rev-vdW-DF2 run on sub-surface interstitial O below Ni(111) in its ferromagnetic state, oxygen overlayer of 4.2 atoms/nm² (2 per cell), most loosely bound atom at its most stable interstitial site within a depth of 2.15 Å, others left adsorbed finished: z(O) − z(top atoms of clean surface) = -0.65 angstrom, distance from the oxygen atom to its nearest nickel neighbor = 1.83 angstrom, d(O–O) to the nearest other atom of the adlayer = 4.69 angstrom, Bader charge on O = -0.97 e, Δm of the slab = -0.9 μ_B
rev-vdW-DF2 run on H2O(ads) on Rh(111) (1.9 CH3C5H4/nm² preadsorbed), cell cross-section 1.57 nm^2 (remark: this method missed its lab check on clean surfaces; the clean surface's cell may differ in width; it binds differently on the clean surface) finished: E_ads − E_ads(clean surface), positive if weaker = 0.09 eV
r²SCAN run on NiSi (Pnma), Sc on Ni's site (remark: not checked against measurements) finished: solution energy of Sc relative to bulk Sc and bulk Ni = 2.16 eV
r²SCAN run on amorphous In-Ga-Zn oxide (In:Ga:Zn = 1:3:2), Ga atom (bonded to 4 O; 3.06 Å from the defect) at interstitial H (charge -1; as H on metal; nearest metals Zn at 1.8 Å, In at 2.0 Å, Zn at 2.0 Å, Ga at 3.1 Å and Zn at 3.6 Å) (remark: not checked against measurements; a learned potential made the glass; usually not the lowest form at this charge; includes a lasting rearrangement of the glass; without the cell's charged background, about 0.2 eV higher per unit of positive charge; with the core hole its sign may differ) finished: initial-state contribution to the Ga 1s binding energy shift from the average over Ga atoms in the defect-free film = -0.18 eV, defect-induced initial-state shift in the Ga 1s binding energy of the same atom = 0.07 eV
optB88-vdW//rev-vdW-DF2 run on SiH2I2* scission to SiH2I* + I* on Si-terminated IrSi (011) (axis convention b < a < c) precovered by 7.6 Si nm⁻², cell cross-section 1.57 nm^2 (remark: the same calculation in rev-vdW-DF2 missed its lab check on clean surfaces' barriers; the surface itself rearranges; DFT didn't follow the whole path) finished: reverse reaction barrier with respect to separately adsorbed products = 1.23 eV
transition-state theory on RPBE with PBEsol's prefactor run on a single Ag adatom on Pt(111) under 1.5% of biaxial tension (remark: not checked against measurements) finished: site-to-site jump frequency per path along the easiest direction at 25 °C = 2.5e+10 s⁻¹, site-to-site jump frequency per path along the easiest direction at 100 °C = 5.8e+10 s⁻¹
LAK on r2SCAN geometries run on a-GaZnO (Ga:Zn = 5:1), Ga atom (bonded to 6 O at 1.89 to 2.12 Å), undefected host, quenched structure no. 8 (remark: such values missed their lab check; a learned potential made the glass; the sign means little, as η is near 1) finished: ⁷¹Ga C_Q = -16.7 MHz
LC-ωPBE-D3(BJ)/SMD//B3LYP-D4 run on Ti-O bond scission by aqueous HF2⁻ in Ti(OH)3-OSi(OH)3 (a model cluster for Ti silicate), 3 extra explicit H2O, [etchant] = 1 M, incoming ligand coordinates to the metal first (remark: this method missed its lab check; includes the metal's uptake of water; the metal may hold too few waters; forms with a further bridge, which can be much lower, were left out) finished: third-intermediate free energy relative to infinitely separated reactants (non-water ligand added to the metal, bond still intact, T = 25 °C) = -34.7 kJ mol⁻¹, fourth transition-state free energy with respect to infinitely separated reactants (titanium–oxygen bond cleavage, 25 °C) = -28.7 kJ mol⁻¹